Computed values

amorphous InGaZnO4, 24 Zn atoms, defect-free, quenched sample 2 / r2SCAN (remark: not checked against measurements; a learned potential made the glass) / initial-state ΔBE(Zn 1s), avg. of the 21 atoms bonded to 4 O vs. avg. of all Zn 0.06 eV
amorphous indium gallium zinc oxide with an atomic ratio of In:Ga:Zn = 1:1:2, 36 Zn atoms, defect-free, quenched sample 3 / r2SCAN (remark: not checked against measurements; a learned potential made the glass) / initial-state ΔBE(Zn 1s), avg. of the 28 atoms bonded to 4 O vs. avg. of all Zn 0.02 eV / initial-state ΔBE(Zn 1s), avg. of the 7 atoms bonded to 5 O vs. avg. of all Zn -0.02 eV